Computed values

formula & theory & remark & result \\
\hline
SrTa$_{2}$O$_{6}$ (100)/ZrSe$_{3}$ (001) heterostructure & r²SCAN+rVV10 with HSE06 band edges & - & valence-band offset (SrTa$_{2}$O$_{6}$ minus ZrSe$_{3}$) -1.80 eV; conduction-band offset (SrTa$_{2}$O$_{6}$ minus ZrSe$_{3}$) 2.05 eV \\
P42/mnm MgF2(110) on I41/amd ZrSiO4(100) & r²SCAN+rVV10 with HSE06 band edges & - & valence-band offset (MgF$_{2}$ minus ZrSiO$_{4}$) -1.63 eV; conduction-band offset (MgF$_{2}$ minus ZrSiO$_{4}$) 1.51 eV \\
HfO$_{2}$ (001) (Pbca)/BiGaO$_{3}$ (100) heterostructure, lattice match 2 & r²SCAN+rVV10 with HSE06 band edges & - & valence-band offset (HfO$_{2}$ minus BiGaO$_{3}$) -0.914 eV; conduction-band offset (HfO$_{2}$ minus BiGaO$_{3}$) 2.15 eV \\
SrF$_{2}$ (111)/SiO$_{2}$ (110) (I-42d) heterostructure, lattice match 2 & r²SCAN+rVV10 with HSE06 band edges & - & valence-band offset (SrF$_{2}$ minus SiO$_{2}$) -0.459 eV; conduction-band offset (SrF$_{2}$ minus SiO$_{2}$) 0.784 eV \\
Bi$_{2}$Se$_{3}$ (0001)/RbSmS$_{2}$ (0001) heterostructure & r²SCAN+rVV10 with HSE06 band edges & 4f levels left out & valence-band offset (Bi$_{2}$Se$_{3}$ minus RbSmS$_{2}$) -1.00 eV; conduction-band offset (Bi$_{2}$Se$_{3}$ minus RbSmS$_{2}$) -3.87 eV \\
CaCd$_{2}$As$_{2}$ (10-11)/SrH$_{2}$ (011) heterostructure, lattice match 2 & r²SCAN+rVV10 with HSE06 band edges & - & valence-band offset (CaCd$_{2}$As$_{2}$ minus SrH$_{2}$) 2.22 eV; conduction-band offset (CaCd$_{2}$As$_{2}$ minus SrH$_{2}$) -1.09 eV \\
Pnma Ca2GeO4(101) on F-43m InSb(100) & r²SCAN+rVV10 with HSE06 band edges & - & valence-band offset (Ca$_{2}$GeO$_{4}$ minus InSb) -3.61 eV; conduction-band offset (Ca$_{2}$GeO$_{4}$ minus InSb) 1.75 eV \\
Cr$_{2}$O$_{3}$ (0001)/hexagonal MoS$_{2}$ (0001) heterostructure & r²SCAN+rVV10 with HSE06 band edges & - & valence-band offset (Cr$_{2}$O$_{3}$ minus MoS$_{2}$) -0.738 eV; conduction-band offset (Cr$_{2}$O$_{3}$ minus MoS$_{2}$) 2.36 eV \\
FeF$_{2}$ (001)/SrSe (100) heterostructure & r²SCAN+rVV10 with HSE06 band edges & - & valence-band offset (FeF$_{2}$ minus SrSe) 0.0364 eV; conduction-band offset (FeF$_{2}$ minus SrSe) 0.807 eV \\
SiO$_{2}$ (001) (P4$_{3}$2$_{1}$2)/triclinic HfZrO$_{4}$ (001) [baddeleyite (001)] heterostructure & r²SCAN+rVV10 with HSE06 band edges & - & valence-band offset (SiO$_{2}$ minus HfZrO$_{4}$) -0.714 eV; conduction-band offset (SiO$_{2}$ minus HfZrO$_{4}$) 1.51 eV \\
Si$_{3}$Ge (112) [diamond structure (110)]/Mg$_{3}$Nb$_{6}$O$_{11}$ (11-20) heterostructure & r²SCAN+rVV10 with HSE06 band edges & - & valence-band offset (Si$_{3}$Ge minus Mg$_{3}$Nb$_{6}$O$_{11}$) 0.578 eV; conduction-band offset (Si$_{3}$Ge minus Mg$_{3}$Nb$_{6}$O$_{11}$) 0.221 eV \\
I41/amd HfSiO4(110) on Cmc21 Al4CO4(010) & r²SCAN+rVV10 with HSE06 band edges & - & valence-band offset (HfSiO$_{4}$ minus Al$_{4}$CO$_{4}$) -0.528 eV; conduction-band offset (HfSiO$_{4}$ minus Al$_{4}$CO$_{4}$) 1.55 eV \\
CaCO$_{3}$ (10-14)/KBiS$_{2}$ (10-11) heterostructure & r²SCAN+rVV10 with HSE06 band edges & - & valence-band offset (CaCO$_{3}$ minus KBiS$_{2}$) -2.47 eV; conduction-band offset (CaCO$_{3}$ minus KBiS$_{2}$) 2.97 eV \\
cubic C (110)/HoNiSb (110) heterostructure & r²SCAN+rVV10 with HSE06 band edges & 4f levels left out & valence-band offset (C minus HoNiSb) -1.08 eV; conduction-band offset (C minus HoNiSb) 3.82 eV \\
InSe (0001) (P6$_{3}$/mmc)/zinc-blende BN (110) heterostructure & r²SCAN+rVV10 with HSE06 band edges & - & valence-band offset (InSe minus BN) 2.08 eV; conduction-band offset (InSe minus BN) -2.59 eV \\
triclinic HfZrO$_{4}$ (001) [baddeleyite (001)]/t-ZrO$_{2}$ (001) heterostructure & r²SCAN+rVV10 with HSE06 band edges & - & valence-band offset (HfZrO$_{4}$ minus ZrO$_{2}$) 0.577 eV; conduction-band offset (HfZrO$_{4}$ minus ZrO$_{2}$) 0.253 eV \\